DFT results

1. bare (111)-oriented iridium surface, ordered monolayer of the amine C4H11N (R-NH2 → RNH2*, R = butyl), 4.49 × 10¹⁴ molecules/cm², 2 per cell: BEEF-vdW on rev-vdW-DF2 geometries (remark: not checked against measurements) φ (uncoated substrate) 5.72 eV
2. unfunctionalized RuO2(110), ordered monolayer of the thiol C18H38S (R-SH → RS* + H*, R = octadecyl, H* on a surface anion), 5.1 × 10¹⁴ molecules/cm², 2 per cell: rev-vdW-DF2 (remark: not checked against measurements; r2SCAN+rVV10's magnetism here may be an artefact) φ (uncoated substrate) 5.68 eV
3. bare Al(111), ordered monolayer of the thiol C6H6S (R-SH → RS* + ½ H2, R = phenyl), 4.15 molecules per nm², 2 per cell: rev-vdW-DF2 (remark: not checked against measurements) φ (uncoated substrate) 4.23 eV
4. bare (110)-oriented tantalum surface, ordered monolayer of the thiol C12H10S (R-SH → RS* + ½ H2, R = biphenyl-4-yl), 3.72 × 10¹⁴ molecules/cm², 2 per cell: BEEF-vdW on rev-vdW-DF2 geometries (remark: not checked against measurements) φ (uncoated substrate) 5.00 eV
5. bare Cu(110), ordered monolayer of the thiol C12H26S (R-SH → RS* + ½ H2, R = dodecyl), 3.72 molecules per nm², 1 per cell: rev-vdW-DF2 (remark: not checked against measurements) φ (uncoated substrate) 4.73 eV